{"formula": "Ba3IN4Re", "sg": "I4/mcm", "xc": "r²SCAN", "heat of formation [eV/atom]": -0.88}
{"formula": "Cl4CsIn", "sg": "Pnma", "xc": "r²SCAN+rVV10", "net magnetization [μB per atom]": 0.00}